Calculated properties

[DFT-r2SCAN] reduced-density amorphous InGaZnO4 (ρ = 5.24 g cm⁻³), O atom (bonded to 1 In and 2 Ga; 3.23 Å from the defect) at interstitial H (charge -1; as H on metal; nearest metals In at 1.9 Å, In at 2.1 Å, Ga at 3.1 Å, Zn at 3.3 Å and Zn at 3.5 Å) (remark: not checked against measurements; a learned potential made the glass; usually not the lowest form at this charge; without the cell's charged background, about 0.2 eV higher per unit of positive charge; with the core hole its sign may differ): O 1s binding energy shift without final-state effects, relative to the O average in the defect-free film = -0.15 eV, initial-state O 1s core-level shift (CLS) from the same atom's binding energy in the pristine structure = -0.06 eV